Calculated properties

1. gaseous LaCl2(NEtMe), name: dichloro(ethylmethylamido)lanthanum: r²SCAN-D4//ωB97X-D3(BJ) (remark: not checked against measurements) VIE 8.07 eV, adiabatic ionization potential 7.32 eV, electron affinity (vertical) 0.95 eV, AEA 1.00 eV, anion VDE 1.12 eV
2. gaseous Si(SiMe3)F3, name: trifluoro(trimethylsilyl)silane: PBE0-D3(BJ)//ωB97X-D3(BJ) VIE 10.29 eV, adiabatic ionization potential 9.25 eV
3. gaseous Mg(OMe), name: methoxomagnesium: PBE0-D3(BJ)//ωB97X-D3(BJ) (remark: not checked against measurements) VIE 7.57 eV, adiabatic ionization potential 7.50 eV, electron affinity (vertical) 1.07 eV, AEA 1.17 eV, anion VDE 1.20 eV
4. gaseous HOBr, name: hypobromous acid: PBE0-D3(BJ)//ωB97X-D3(BJ) (remark: not checked against measurements) VIE 10.56 eV, adiabatic ionization potential 10.41 eV, electron affinity (vertical) 0.30 eV, adiabatic electron affinity (AEA) with the anion as a loose complex of fragments 1.92 eV, anion vertical detachment energy (anion consists of loosely bound fragments) 3.97 eV
5. gaseous GeCl2(OH2), name: aquadichlorogermanium: r²SCAN-D4//ωB97X-D3(BJ) (remark: not checked against measurements) VIE 9.71 eV, adiabatic ionization potential 8.98 eV, adiabatic electron affinity (AEA) with the anion as a loose complex of fragments 1.40 eV, anion vertical detachment energy (anion consists of loosely bound fragments) 2.14 eV
6. gaseous CoCl2(NHMe2), name: dichloro(dimethylamine)cobalt: r²SCAN-D4//ωB97X-D3(BJ) (remark: not checked against measurements) VIE 8.52 eV, adiabatic ionization potential 8.28 eV, electron affinity (vertical) 1.35 eV, adiabatic electron affinity (AEA) with the anion as a loose complex of fragments 1.51 eV
7. gaseous Al(OMe)3, name: trimethoxoaluminium: ωB97M-V//ωB97X-D3(BJ) (remark: not checked against measurements) VIE 10.33 eV, AIE (cation rearranges) 9.01 eV
8. gaseous Si(iPr)F2, name: difluoro(isopropyl)silicon: PBE0-D3(BJ)//ωB97X-D3(BJ) (remark: not checked against measurements) VIE 8.58 eV, adiabatic ionization potential 7.46 eV, electron affinity (vertical) 0.90 eV, anion VDE 2.08 eV
9. gaseous Pt(O2CH), name: (formato)platinum: B2GP-PLYP-D3(BJ)//ωB97X-D3(BJ) (remark: not checked against measurements; lacks the spin-orbit correction) VIE 9.31 eV
10. gaseous BO2, name: boron dioxide: CCSD(T)//ωB97X-D3(BJ) (remark: not checked against measurements) VIE 13.14 eV, adiabatic ionization potential 13.09 eV, electron affinity (vertical) 4.51 eV, anion VDE 4.51 eV
11. gaseous SnH3(NEt2), name: (diethylamido)trihydridotin: B2GP-PLYP-D3(BJ)//ωB97X-D3(BJ) (remark: not checked against measurements) VIE 7.85 eV, adiabatic ionization potential 7.28 eV
12. gaseous IrH2F2, name: difluorodihydridoiridium: B2GP-PLYP-D3(BJ)//ωB97X-D3(BJ) (remark: not checked against measurements) VIE 10.22 eV, AIE (cation rearranges) 9.57 eV, electron affinity (vertical) 1.90 eV, AEA 2.36 eV, anion VDE 2.74 eV
13. gaseous Cu(CO)3, name: tricarbonylcopper: PBE0-D3(BJ)//ωB97X-D3(BJ) (remark: not checked against measurements) VIE 6.43 eV, adiabatic ionization potential 6.31 eV, electron affinity (vertical) 0.84 eV, AEA 0.98 eV, anion VDE 1.05 eV
14. gaseous Hf(NCO)3, name: tris(isocyanato)hafnium: ωB97M-V//ωB97X-D3(BJ) (remark: not checked against measurements) VIE 7.62 eV, adiabatic ionization potential 7.18 eV, electron affinity (vertical) 1.36 eV, AEA 1.44 eV, anion VDE 1.63 eV
15. gaseous MoBr(CO)2, name: bromodicarbonylmolybdenum: B2GP-PLYP-D3(BJ)//ωB97X-D3(BJ) (remark: not checked against measurements; a ground state's spin is unsure) VIE 8.47 eV, adiabatic ionization potential 7.78 eV, electron affinity (vertical) 2.34 eV, AEA 2.74 eV
16. gaseous W(vinyl)F5, name: pentafluoro(vinyl)tungsten: r²SCAN-D4//ωB97X-D3(BJ) (remark: not checked against measurements) VIE 10.82 eV, AIE (cation rearranges) 9.54 eV, electron affinity (vertical) 2.18 eV, AEA 2.65 eV, anion VDE 2.98 eV
17. gaseous CoFCl2, name: dichlorofluorocobalt: CCSD(T)//ωB97X-D3(BJ) (remark: not checked against measurements) VIE 11.67 eV, AIE (cation rearranges) 10.99 eV, electron affinity (vertical) 3.94 eV, AEA 4.26 eV
18. gaseous WEtCl5, name: pentachloro(ethyl)tungsten: ωB97M-V//ωB97X-D3(BJ) (remark: not checked against measurements) VIE 9.96 eV, AIE (cation rearranges) 7.11 eV, electron affinity (vertical) 3.65 eV
19. gaseous CrOCl4, name: tetrachlorooxochromium: r²SCAN-D4//ωB97X-D3(BJ) (remark: not checked against measurements; the double hybrid and the other functionals disagree) VIE 10.01 eV, AIE (cation rearranges) 9.62 eV
20. gaseous GeH(NMe2)2, name: bis(dimethylamido)hydridogermanium: B2GP-PLYP-D3(BJ)//ωB97X-D3(BJ) (remark: not checked against measurements) VIE 6.53 eV, adiabatic ionization potential 5.74 eV, electron affinity (vertical) 0.69 eV, AEA 1.58 eV, anion VDE 2.56 eV
21. gaseous AuCl(PMe3), name: chloro(trimethylphosphine)gold: r²SCAN-D4//ωB97X-D3(BJ) (remark: not checked against measurements) VIE 8.84 eV, adiabatic ionization potential 8.59 eV
22. gaseous NF2Cl, name: chlorodifluoroamine: r²SCAN-D4//ωB97X-D3(BJ) (remark: this method's mean absolute error is over its lab check's limit) VIE 11.76 eV
23. gaseous NEt, name: ethylnitrene: B2GP-PLYP-D3(BJ)//ωB97X-D3(BJ) (remark: not checked against measurements) VIE 10.65 eV, AIE (cation rearranges) 6.90 eV, electron affinity (vertical) 0.03 eV, anion VDE 0.20 eV
24. gaseous SiH3(NC4H8), name: (pyrrolidino)silane: CCSD(T)//ωB97X-D3(BJ) (remark: not checked against measurements) VIE 8.50 eV, adiabatic ionization potential 7.85 eV
25. gaseous TiCl3(OEt), name: trichloro(ethoxo)titanium: B2GP-PLYP-D3(BJ)//ωB97X-D3(BJ) (remark: not checked against measurements) VIE 11.18 eV, electron affinity (vertical) 1.24 eV, AEA 1.96 eV, anion VDE 2.50 eV
26. gaseous InH(NMe2), name: (dimethylamido)hydridoindium: B2GP-PLYP-D3(BJ)//ωB97X-D3(BJ) (remark: not checked against measurements) VIE 7.55 eV, adiabatic ionization potential 6.42 eV, electron affinity (vertical) 1.11 eV, AEA 1.62 eV, anion VDE 1.89 eV
27. gaseous Zn(SMe)2, name: bis(methanethiolato)zinc: ωB97M-V//ωB97X-D3(BJ) (remark: not checked against measurements) VIE 8.92 eV, adiabatic ionization potential 8.71 eV, AEA 0.59 eV, anion VDE 1.61 eV
28. gaseous SiF3(OiPr), name: trifluoro(isopropoxy)silane: PBE0-D3(BJ)//ωB97X-D3(BJ) (remark: not checked against measurements) VIE 11.22 eV, adiabatic ionization potential 10.26 eV
29. gaseous HfCl2(NH2)2, name: diamidodichlorohafnium: r²SCAN-D4//ωB97X-D3(BJ) (remark: not checked against measurements) VIE 9.43 eV, adiabatic ionization potential 8.82 eV, AEA 0.20 eV, anion VDE 1.78 eV
30. gaseous SiCl(NH2), name: amidochlorosilicon: r²SCAN-D4//ωB97X-D3(BJ) (remark: not checked against measurements) VIE 9.24 eV, adiabatic ionization potential 8.70 eV, AEA 0.33 eV, anion VDE 1.25 eV
31. gaseous CFBr2, name: dibromofluoromethyl radical: PBE0-D3(BJ)//ωB97X-D3(BJ) (remark: not checked against measurements) VIE 8.88 eV, electron affinity (vertical) 0.81 eV, AEA 2.17 eV, anion VDE 3.35 eV
32. gaseous Ge(allyl)Me3, name: (allyl)trimethylgermane: B2GP-PLYP-D3(BJ)//ωB97X-D3(BJ) (remark: not checked against measurements) VIE 8.72 eV, adiabatic ionization potential 7.95 eV